First-principles data

Compound, Space group, Case, Theory, Remark, Result, measured
gas-phase reaction InH2(OiPr) → InH2(OH) + propene, -, -, transition-state theory on ωB97M(2)//PBE0-D3(BJ), not checked against measurements, log10(k∞/s⁻¹) at 200 °C -14.6; log10(k∞/s⁻¹) at 300 °C -9.7; log10(k∞/s⁻¹) at 400 °C -6.2, -
"amorphous mixed oxide of indium, gallium and zinc in the atomic proportions 2:1:2", -, "Zn atom (bonded to 4 O; to 5 O without the defect; 3.98 Å from the defect) at an O vacancy holding two H (charge 0; as two H on metals; the missing O was bonded to 2 In and 2 Zn; nearest metals In at 2.2 Å, In at 2.2 Å, Zn at 2.6 Å, Zn at 3.1 Å and In at 3.7 Å)", DFT-r2SCAN, such values missed their lab check; a learned potential made the glass, ⁶⁷Zn quadrupole coupling C_Q (eQV_zz/h) 28.7 MHz; EFG asymmetry parameter η 0.61, -
"vacancy-compensated Ca-doped Pca2₁ HfO2, Ca on 3.12% of cation sites and vacancies on 1.56% of O sites", -, "zero stress, single Hf31CaO63 SQS, single domain, axis 1 ∥ long axis, axis 3 ∥ P (fluorite reference)", r2SCAN+rVV10, -, e33 (clamped-ion) 0.58 C/m2; relaxed-ion minus clamped-ion piezoelectric constant e33 -1.88 C/m2; clamped-ion elastic constant C33 444 GPa, -
clean Cu(111) single-crystal surface, -, "ordered monolayer of the phosphonic acid C4H11O3P (R-PO(OH)2 → RPO3* + H2, R = butyl), surface density 3.64 molecules per nm², 1 in each cell", optB88-vdW on rev-vdW-DF2 geometries, not checked against measurements; noisy by about 0.05 eV, bare-substrate work function 5.08 eV, -
isolated system of one neutral lithium atom and one neutral potassium atom, -, "lowest-lying state found, taken as positive with the positive pole at K", scalar-relativistic r2SCAN, -, μ at 0.05 Å separation 1.11 D; μ at 0.07 Å separation 1.74 D; μ at 0.1 Å separation 1.75 D; μ at 0.125 Å separation 1.74 D; μ at 0.15 Å separation 1.60 D; μ at 0.2 Å separation 1.50 D, -
rutile TiO2 with 1 Ge for Ti in 8 formula units, -, "(110) film clamped to the lattice of SnO2, space group P1, the ideal rutile cell's axes a ≤ b, single domain at 0 K and fixed strain", r2SCAN+rVV10 with PBEsol's Born charges and ε∞, "this method missed its lab check; for one orientation of the dopants; the cell is polar, so this may be a frozen ferroelectric's response; undoped rutile TiO2 comes out much too soft", avg. static dielectric constant κ 94.7; out-of-plane static dielectric constant 66.4; static dielectric tensor component εaa 62.0; total (electronic + ionic) dielectric constant along b 70.6; zero-frequency relative permittivity for E ∥ c 152, -
amorphous SiO2 with 4.1 OH per 100 Å² of surface, -, "reaction O-H* + WF6 → O-WF5* + HF, 1.45 nm² supercell, gas pressure 10 Pa", transition-state theory on HSE06-D3(BJ)//r2SCAN+rVV10, r2SCAN+rVV10 missed its lab check on sticking probabilities; one patch of a glass that a learned potential made; the slab has a lower form, "kB T² d ln k/dT for the reaction from the adsorbed state at 250 °C 0.63 eV; log10 of the rate constant from the adsorbed state in s⁻¹ at 250 °C 4.5; log10 kr (reverse reaction, kr in s⁻¹) at 250 °C 11.9; lg of the reactive collision probability at the surface at 250 °C -6.2", -
diamond cubic Si, Fd-3m, "interstitial Ta, charge +1, spin 1, about C3v symmetry, nucleus: Si with 4 Si at 2.35 to 2.36 Å, 4.52 Å from the atom with the most spin, mean of 3 alike", PBEsol on HSE06 geometries, the ground state is unsure; sensitive to the k-mesh; the isotropic part lacks core polarization, ²⁹Si Fermi contact term 1.97 MHz; anisotropic HF interaction constant b for ²⁹Si (defined by A∥ = a + 2b) 0.19 MHz, -
GaN(0001) with 0.75 ML NH2 and 0.25 ML NH3 on the top-layer Ga atoms, -, "band of the rock of NH2 bonded to Ga (mixed with the rock of NH3 bonded to Ga; wag of NH2 bonded to Ga; the highest in wavenumber of 3 such; one mode per cell), cell area 1.0 nm²", rev-vdW-DF2, not checked against measurements; the slab has an unscreened polarization field, infrared intensity per cell for polarization perpendicular to the surface 16 km/mol, -
amorphous InGaZnO4 (cooled at 270 K/ps), -, "O atom (bonded to 3 Ga; 2.92 Å from the defect) at an O vacancy (charge +2; the missing O was bonded to 1 In, 2 Ga and 1 Zn; nearest metals Ga at 2.1 Å, In at 2.2 Å, Ga at 2.3 Å, Zn at 2.4 Å and Ga at 3.6 Å)", DFT-r2SCAN, "not checked against measurements; a learned potential made the glass; without the cell's charged background, about 0.2 eV higher per unit of positive charge; with the core hole its sign may differ", "O 1s XPS binding energy shift (initial-state approximation) referenced to the mean of all O sites in the defect-free film 0.72 eV; O 1s binding energy shift without final-state effects, relative to the same atom in the absence of the defect 0.53 eV", -
NiBr2, "R-3m, #166", -, r2SCAN+rVV10//rev-vdW-DF2, open d shells are described poorly without a U; only collinear orders in a small cell were searched, total magnetization per formula unit 0.00 μB; largest site-resolved magnetic moment 1.53 μB, "ordered moment 2 μB (CdCl2 type, for Ni)"
reaction Ni(dmap)* → Ni(CH3N(CH3)CHCH(CH3)O)* + H* on Si-terminated NiSi2(111), -, dmap: 1-dimethylamino-2-propoxide, optB88-vdW//rev-vdW-DF2, "the same calculation in rev-vdW-DF2 missed its lab check; the barrier may be too low, as DFT didn't follow the whole path", activation energy from the adsorbed reactant 1.91 eV, -
gaseous CuCp(NH3), -, name: ammine(cyclopentadienyl)copper, B2GP-PLYP-D3(BJ)//ωB97X-D3(BJ), not checked against measurements; more diffuse functions might bind the anion more, adiabatic EA 0.15 eV; VDE of the anion 0.16 eV, -
aqueous cleavage of the Si-O bond of Si(OCH3)2(CH=CH2)-OCH3 by OH⁻, -, "3 extra explicit H2O, [etchant] = 1 M, associative pathway", DLPNO-CCSD(T)/CBS//B3LYP-D4 plus ωB97M-V/SMD solvation, this method missed its lab check, "Δ‡G at 25 °C (greatest increase from the reactants or any preceding local minimum) 75.2 kJ mol⁻¹; log10 k (Eyring, per bond, k in s⁻¹, 25 °C, 1 M etchant) -0.4", -
Cl adatom on the mixed Ni/Si-terminated NiSi(111) surface, -, "axes b < a < c, 1.3 Cl atoms/nm², most stable site", RPBE on rescaled rev-vdW-DF2 geometries, the same calculation in rev-vdW-DF2 missed its lab check on pure metals, "adsorption energy (Cl taken from gaseous HCl minus ½ H2, negative if exothermic) -1.25 eV", -
wurtzite AlN containing 4.17 at.% erbium relative to total cations, -, "0 GPa, Al46Er2N48 quasirandom supercell, single configuration, one polar domain", DFT-r2SCAN, not checked against measurements, second-order elastic constant C11 383 GPa; second-order elastic constant C12 137 GPa; second-order elastic constant C13 110 GPa; second-order elastic constant C33 356 GPa; second-order elastic constant C44 115 GPa, -